DFT results

a-InGaZnO4 with OH coverage of 6.9 nm⁻², N atom (bonded to 2 C and Sn) of intact adsorbed Sn(NMe2)4, coverage 0.86 per nm² by PBEsol ΔSCF on r²SCAN+rVV10 geometries (remark: not checked against measurements; one small patch, and a learned potential made the glass; the surface is metastable, as it has a lower form; at best metastable, as a reacted form is lower) -> ΔBE(N 1s) relative to N bound to 2 C and Sn in TDMASn vapor -0.40 eV